First-principles data

Task: estimate the DFT (LDA) result for Ni2ReTe6 [P-31m].
Answer: incompressibility 64 GPa

Task: estimate the r²SCAN+U result for Li4Mn11O24 [C2/m].
Answer: mean atomic volume 10.5 A^3/atom

Task: estimate the DFT-r2SCAN result for dihafnium nitride (001) [I4_1/amd].
Answer: work function 3.39 eV

Task: estimate the DFT-PBEsol result for IrTa3W2CN3 [Pmm2].
Answer: incompressibility 363 GPa